* Zn2VN3 (Cmc21): r²SCAN+rVV10 shear modulus 66 GPa, Young's modulus 176 GPa
* BaYInO$_4$ (Pca2$_1$): HSE06, of the electrons alone, at long wavelengths refractive index 1.962, birefringence 0.015
* ScPt$_2$Al (Fm$\bar{3}$m): r²SCAN net magnetic moment 0.0 μB per atom
* Ta4NiGa (I422): r²SCAN net magnetic moment 0.0 μB per atom
* Zn$_2$BeO$_3$ (Cmc2$_1$): r²SCAN+rVV10 formation energy -2.1 eV per atom
* ScV$_2$O$_6$ (Cm): harmonic phonons (r²SCAN+U, with PBEsol+U's Born charges) lowest optical phonon at Γ (negative if imaginary) by r2SCAN+U 56 cm⁻¹, highest phonon at Γ without the LO shift by r2SCAN+U 896 cm⁻¹, lowest phonon among the waves that double the cell (negative if imaginary) by r2SCAN+U 39 cm⁻¹, most imaginary phonon (negative, or 0 if there is none) by r2SCAN+U 0 cm⁻¹, top of the phonon spectrum by r2SCAN+U 952 cm⁻¹, mean phonon frequency by r2SCAN+U 395 cm⁻¹
* Fe$_2$Co$_3$Al (11$\bar{2}$0) surface (P$\bar{3}$m1): r²SCAN work function 4.9 eV
* Sc2InAl (Fm-3m), (210) surface: r²SCAN work function 3.7 eV
* In6WO12 (R-3): HSE06 calculated least direct gap 3.72 eV
* Sc$_3$CoGa$_5$ (Amm2): r²SCAN density 5.92 g/cm³, energy above competing phases 49 meV/atom, cohesive energy 4.05 eV/atom, states at Fermi level 0.22 per eV per atom
* La2NiRhO6 (P21/c), (001) surface: r²SCAN surface energy 1.5 J/m²
* calcium-ferrite-type CaCo$_2$O$_4$, temperature: 300: PBEsol lattice thermal conductivity in its best direction at 300 K by the Boltzmann equation in PBEsol 39.34 W/(m K), mean lattice thermal conductivity with one isotope of each element at 300 K by the Boltzmann equation in PBEsol 23.31 W/(m K), share of the heat-carrying phonons' scattering that is by four-phonon collisions at 300 K by the Boltzmann equation in PBEsol 4.5 %, free path beyond which half of the heat is carried at 300 K by the Boltzmann equation in PBEsol 46.9 nm, lattice thermal conductivity along a at 300 K by the Boltzmann equation in PBEsol 14.51 W/(m K), lattice thermal conductivity along b at 300 K by the Boltzmann equation in PBEsol 39.34 W/(m K)
* Y4AsTe3 (Cmmm): r²SCAN+rVV10 formation energy -1.7 eV per atom
* La3GaSe6 (Cmc21): Boltzmann equation in r²SCAN+rVV10 share of the lattice thermal conductivity that is tunnelling between modes at 300 K by the Boltzmann equation in r2SCAN 7.67 %, ratio of the best direction's lattice thermal conductivity to the worst's at 300 K by the Boltzmann equation in r2SCAN 1.26, lattice thermal conductivity in its worst direction at 300 K by the Boltzmann equation in r2SCAN 1.86 W/(m K), mean width of the phonons, as a share of their frequency, at 300 K by the Boltzmann equation in r2SCAN 1.27 %, mean lattice thermal conductivity in r2SCAN with dispersion forces at 300 K 2.14 W/(m K)
* MnInAlS$_4$ (Pnma): PBEsol+U, on the structure from r²SCAN, of the electrons alone, at long wavelengths refractive index 2.717, birefringence 0.022
* Sc$_5$Ga$_2$Sb (102) surface (I4/mcm): r²SCAN+rVV10 work function 3.7 eV